- 4H-SiC:P (P63mc, [P] = 1.3×10²¹ cm⁻³, 2.78% of Si sites), periodic array of neutral dopants, site beside 4 C (quasi-cubic), at the undoped r2SCAN lattice, site symmetry 3m: r2SCAN (remark: the same calculation in HSE06 missed its lab check; another form is close in energy, and other methods may prefer it) optical effective mass change with SOC relative to the value without SOC (undoped host, rigid bands, equal electron count) 0.0 %
- diamond (Fd-3m) with B on 1.56% of the C sites (2.8×10²¹ cm⁻³), periodic array of neutral dopants, at the undoped r2SCAN lattice: r2SCAN (remark: the same calculation in HSE06 missed its lab check) relative spin-orbit correction to the hole conductivity mass (host bands held rigid, equal hole density) 0.0 %
- Al-doped Si3Ge (P-4m2, 1.5×10²¹ cm⁻³, 12.5% of Ge sites substituted), ordered alloy, periodic array of neutral dopants, at the undoped r2SCAN lattice: r2SCAN (remark: the same calculation in HSE06 missed its lab check) relative spin-orbit correction to the hole conductivity mass (host bands held rigid, equal hole density) 2 %
- 4H-SiC (P63mc) at a substitutional P doping level of 7.6×10²⁰/cm³ (1.56% of Si lattice sites), periodic array of neutral dopants, site beside 4 C (quasi-cubic), at the undoped r2SCAN lattice, site symmetry 3m: r2SCAN (remark: the same calculation in HSE06 missed its lab check; another form is close in energy, and other methods may prefer it) optical effective mass change with SOC relative to the value without SOC (undoped host, rigid bands, equal electron count) 0.0 %
- silicon (space group Fd-3m) substitutionally doped with indium to 7.7×10²⁰ atoms/cm³ (1.56 atomic percent), periodic array of neutral dopants, at the undoped r2SCAN lattice: r2SCAN (remark: the same calculation in HSE06 missed its lab check) relative spin-orbit correction to the hole conductivity mass (host bands held rigid, equal hole density) 2 %
- 4H-SiC:Sb (P63mc, [Sb] = 1.0×10²¹ cm⁻³, 2.08% of Si sites), periodic array of neutral dopants, site beside 4 C (hexagonal), at the undoped r2SCAN lattice, site symmetry 3m: r2SCAN (remark: the same calculation in HSE06 missed its lab check; another form is close in energy, and other methods may prefer it) optical effective mass change with SOC relative to the value without SOC (undoped host, rigid bands, equal electron count) 0.0 %
- 3C polytype of SiC (F-43m) with phosphorus substituting for 3.12% of the carbon at a dopant density of 1.5×10²¹ cm⁻³, periodic array of neutral dopants, at the undoped r2SCAN lattice: r2SCAN (remark: the same calculation in HSE06 missed its lab check) optical effective mass change with SOC relative to the value without SOC (undoped host, rigid bands, equal electron count) 0.0 %
- In-doped Si3Ge (P-4m2, 1.5×10²¹ cm⁻³, 12.5% of Ge sites substituted), ordered alloy, periodic array of neutral dopants, at the undoped r2SCAN lattice: r2SCAN (remark: the same calculation in HSE06 missed its lab check) relative spin-orbit correction to the hole conductivity mass (host bands held rigid, equal hole density) 2 %
- GaAs:Zn (F-43m, N_Zn = 3.4×10²⁰ cm⁻³, 1.56% of Ga sites), periodic array of neutral dopants, at the undoped r2SCAN lattice: r2SCAN (remark: the same calculation in HSE06 missed its lab check) relative spin-orbit correction to the hole conductivity mass (host bands held rigid, equal hole density) 23 %
- 7.6×10²⁰ cm⁻³ Te-doped SiC (polytype 3C, F-43m, C-site dopant fraction 1.56%), periodic array of neutral dopants, at the undoped r2SCAN lattice: r2SCAN (remark: the same calculation in HSE06 missed its lab check) optical effective mass change with SOC relative to the value without SOC (undoped host, rigid bands, equal electron count) 0.0 %
- tetragonal SnO2 (P42/mnm) doped with 8.6×10²⁰ cm⁻³ Mo (3.12% of the Sn sites), periodic array of neutral dopants, at the undoped r2SCAN lattice: r2SCAN (remark: the same calculation in HSE06 missed its lab check; dopant states pin the Fermi level, so the carrier count is an estimate) optical effective mass change with SOC relative to the value without SOC (undoped host, rigid bands, equal electron count) 0.0 %
- β-Ga2O3 (C2/m) containing H_O defects at 6.3×10²⁰ cm⁻³ (1.11% of all O sites), periodic array of neutral dopants, site beside 3 Ga (1 of them tetrahedral), at the undoped r2SCAN lattice, site symmetry m: r2SCAN (remark: the same calculation in HSE06 missed its lab check; another form is close in energy, and other methods may prefer it) optical effective mass change with SOC relative to the value without SOC (undoped host, rigid bands, equal electron count) 0.0 %
- 2H-WS2 (space group P63/mmc) with Cl replacing 2.08% of the S atoms (7.7×10²⁰ cm⁻³), bulk layered crystal, periodic array of neutral dopants, at the undoped r2SCAN+rVV10 lattice: r2SCAN on r2SCAN+rVV10 geometries (remark: the same calculation in HSE06 missed its lab check) optical effective mass change with SOC relative to the value without SOC (undoped host, rigid bands, equal electron count) 5 %
- Si (Fd-3m) with Tl on 1.56% of the Si sites (7.7×10²⁰ cm⁻³), periodic array of neutral dopants, at the undoped r2SCAN lattice: r2SCAN (remark: the same calculation in HSE06 missed its lab check) relative spin-orbit correction to the hole conductivity mass (host bands held rigid, equal hole density) 2 %
- ZnO (P63mc) with Zr on 2.78% of the Zn sites (1.2×10²¹ cm⁻³), periodic array of neutral dopants, at the undoped r2SCAN lattice: r2SCAN (remark: the same calculation in HSE06 missed its lab check) optical effective mass change with SOC relative to the value without SOC (undoped host, rigid bands, equal electron count) 0.0 %
- germanium (space group Fd-3m) substitutionally doped with gallium to 6.8×10²⁰ atoms/cm³ (1.56 atomic percent), periodic array of neutral dopants, at the undoped r2SCAN lattice, conduction band edge taken at L: r2SCAN (remark: the same calculation in HSE06 missed its lab check) relative spin-orbit correction to the hole conductivity mass (host bands held rigid, equal hole density) 14 %
- 3C polytype of SiC (F-43m) with tellurium substituting for 3.12% of the carbon at a dopant density of 1.5×10²¹ cm⁻³, periodic array of neutral dopants, at the undoped r2SCAN lattice: r2SCAN (remark: the same calculation in HSE06 missed its lab check) optical effective mass change with SOC relative to the value without SOC (undoped host, rigid bands, equal electron count) 0.0 %
- Si3Ge (P-4m2) with B on 6.25% of the Ge sites (7.5×10²⁰ cm⁻³), ordered alloy, periodic array of neutral dopants, at the undoped r2SCAN lattice: r2SCAN (remark: the same calculation in HSE06 missed its lab check) relative spin-orbit correction to the hole conductivity mass (host bands held rigid, equal hole density) 5 %
- 3C-SiC (F-43m) with Sb on 6.25% of the Si sites (3.0×10²¹ cm⁻³), periodic array of neutral dopants, at the undoped r2SCAN lattice: r2SCAN (remark: the same calculation in HSE06 missed its lab check) optical effective mass change with SOC relative to the value without SOC (undoped host, rigid bands, equal electron count) 0.0 %
- Zn-site-doped ZnO (P63mc, [Ti]/([Ti]+[Zn]) = 6.25%, N_Ti = 2.6×10²¹ cm⁻³), periodic array of neutral dopants, at the undoped r2SCAN lattice: r2SCAN (remark: the same calculation in HSE06 missed its lab check) optical effective mass change with SOC relative to the value without SOC (undoped host, rigid bands, equal electron count) 0.0 %
- 4H-SiC (P63mc) with Ga on 0.781% of the Si sites (3.8×10²⁰ cm⁻³), periodic array of neutral dopants, site beside 4 C (hexagonal), at the undoped r2SCAN lattice, site symmetry 3m: r2SCAN (remark: the same calculation in HSE06 missed its lab check; another form is close in energy, and other methods may prefer it) relative spin-orbit correction to the hole conductivity mass (host bands held rigid, equal hole density) 1 %
- Ge (Fd-3m) with Tl on 3.12% of the Ge sites (1.4×10²¹ cm⁻³), periodic array of neutral dopants, at the undoped r2SCAN lattice, conduction band edge taken at L: r2SCAN (remark: the same calculation in HSE06 missed its lab check) relative spin-orbit correction to the hole conductivity mass (host bands held rigid, equal hole density) 9 %
- ZnO (P63mc) with B on 6.25% of the Zn sites (2.6×10²¹ cm⁻³), periodic array of neutral dopants, at the undoped r2SCAN lattice: r2SCAN (remark: the same calculation in HSE06 missed its lab check) optical effective mass change with SOC relative to the value without SOC (undoped host, rigid bands, equal electron count) 0.0 %
- 4H-SiC (P63mc) with P on 2.08% of the Si sites (1.0×10²¹ cm⁻³), periodic array of neutral dopants, site beside 4 C (quasi-cubic), at the undoped r2SCAN lattice, site symmetry 3m: r2SCAN (remark: the same calculation in HSE06 missed its lab check; another form is close in energy, and other methods may prefer it) optical effective mass change with SOC relative to the value without SOC (undoped host, rigid bands, equal electron count) 0.0 %
- 2H-WS2 (P63/mmc) with As on 2.08% of the S sites (7.7×10²⁰ cm⁻³), bulk layered crystal, periodic array of neutral dopants, at the undoped r2SCAN+rVV10 lattice: r2SCAN on r2SCAN+rVV10 geometries (remark: the same calculation in HSE06 missed its lab check) relative spin-orbit correction to the hole conductivity mass (host bands held rigid, equal hole density) 0.0 %
- SnO2 (P42/mnm) with a substitutional hydrogen concentration of 1.7×10²¹ cm⁻³ (3.12% of the oxygen positions), periodic array of neutral dopants, at the undoped r2SCAN lattice: r2SCAN (remark: the same calculation in HSE06 missed its lab check) optical effective mass change with SOC relative to the value without SOC (undoped host, rigid bands, equal electron count) 0.0 %
- 4H-SiC:B (P63mc, [B] = 1.0×10²¹ cm⁻³, 2.08% of Si sites), periodic array of neutral dopants, site beside 4 C (hexagonal), at the undoped r2SCAN lattice, site symmetry 3m: r2SCAN (remark: the same calculation in HSE06 missed its lab check; another form is close in energy, and other methods may prefer it) relative spin-orbit correction to the hole conductivity mass (host bands held rigid, equal hole density) 0.0 %
- 4.5×10²⁰ cm⁻³ As-doped SiC (polytype 3C, F-43m, Si-site dopant fraction 0.926%), periodic array of neutral dopants, at the undoped r2SCAN lattice: r2SCAN (remark: the same calculation in HSE06 missed its lab check) optical effective mass change with SOC relative to the value without SOC (undoped host, rigid bands, equal electron count) 0.0 %
- Si (Fd-3m) with Al on 3.12% of the Si sites (1.5×10²¹ cm⁻³), periodic array of neutral dopants, at the undoped r2SCAN lattice: r2SCAN (remark: the same calculation in HSE06 missed its lab check) relative spin-orbit correction to the hole conductivity mass (host bands held rigid, equal hole density) 1 %
- InAs (F-43m) with Ge on 1.56% of the As sites (2.8×10²⁰ cm⁻³), periodic array of neutral dopants, at the undoped r2SCAN+rVV10 lattice: r2SCAN (remark: the same calculation in HSE06 missed its lab check) relative spin-orbit correction to the hole conductivity mass (host bands held rigid, equal hole density) 21 %
- Si (Fd-3m) with Te on 3.12% of the Si sites (1.5×10²¹ cm⁻³), periodic array of neutral dopants, at the undoped r2SCAN lattice: r2SCAN (remark: the same calculation in HSE06 missed its lab check) optical effective mass change with SOC relative to the value without SOC (undoped host, rigid bands, equal electron count) 0.0 %
- InP:Te (F-43m, N_Te = 6.1×10²⁰ cm⁻³, 3.12% of P sites), periodic array of neutral dopants, at the undoped r2SCAN+rVV10 lattice: r2SCAN (remark: the same calculation in HSE06 missed its lab check) optical effective mass change with SOC relative to the value without SOC (undoped host, rigid bands, equal electron count) 1 %